{"compound": "O-modified TiN(100) (N → 2 O, 5.6 per nm²), initially bare", "system": "recoil ejection of TiO from the surface, 13.95 eV recoil along the outward surface normal applied to TiO as a unit, bridging ligands included, 3 Ti-N, 2 Ti-O and 1 O-Ti surface bonds, Ti 1.77 Å beneath the topmost atom, 0.71 nm² supercell, T = 0 K, single MD trajectory", "method": "r2SCAN molecular dynamics", "magnetic moment summed over the atomic spheres of the TiO at 75.96 fs [Bohr magnetons]": 1.28, "magnetic moment summed over the atomic spheres of the TiO at 91.12 fs [Bohr magnetons]": 1.42, "magnetic moment summed over the atomic spheres of the TiO at 107.36 fs [Bohr magnetons]": 1.48, "magnetic moment summed over the atomic spheres of the TiO at 123.4 fs [Bohr magnetons]": 1.39, "magnetic moment summed over the atomic spheres of the TiO at 142.74 fs [Bohr magnetons]": 1.23, "magnetic moment summed over the atomic spheres of the TiO at 161.24 fs [Bohr magnetons]": 1.17}